When Sc$_2$O$_3$ (C2/m) is calculated with DFT (PBEsol), the relative energy vs. the Pna21 polymorph is -13.84 meV/atom.
When MgSiSb$_2$ (I$\bar{4}$2d) is calculated with DFT (PBE), the relative energy vs. the Pna21 polymorph is -5.62 meV/atom.
When α-quartz SiO$_2$ is calculated with PET-MAD-S 1.6 (machine-learned potential), the relative energy vs. the Pna21 polymorph is -5.23 meV/atom.
We ran MS2 on chalcopyrite MgSiN$_2$ (remark: doubtful: it includes the strain energy of another functional's geometry) and found that its relative energy vs. the Pna21 polymorph is 28.43 meV/atom.
We ran DFT (PBEsol) on ZnGeN$_2$ (P3m1) and found that its relative energy vs. the Pna21 polymorph is 199.6 meV/atom.
When Al$_2$O$_3$ (R3m) is calculated with PBE+D3 (remark: doubtful: it includes the strain energy of another functional's geometry), the relative energy vs. the Pna21 polymorph is 75.52 meV/atom.
We ran SevenNet-0 (machine-learned potential) on Li$_3$CuF$_6$ (R$\bar{3}$) and found that its relative energy vs. the Pna21 polymorph is -0.260 meV/atom.